First-principles data

| Formula | Functional | Remark | ΔE of reaction with adsorbates at infinite separation [eV] |
|---|---|---|---|
| loss of H from cyclo[C(C(CH2)2)CH(O)CHC(CH2)CHCH]* to the surface, giving cyclo[C(C(CH2)2)CH(O)CHC(CH)CHCH]* + H*, on Ru(0001) | r2SCAN+rVV10//rev-vdW-DF2 | not checked against measurements | 0.36 |
| *BBB → *B2 + *B over Mo(321) | RPBE//rev-vdW-DF2 | not checked against measurements | 0.56 |